Simulation summary

Ca3Mg2Cu2P4 [P-3m1] | HSE | calculated bandgap energy 0.99 eV